When a free-standing 2D crystal of AsSbSTe2 (biaxial strain ε∥ = +1%) is calculated with LDA (VWN), the calculated minimum direct band gap is 0.899 eV. We ran GLLB-SC on cubic spinel ZnIn2S4 and found that its electron effective mass is 0.16 m0.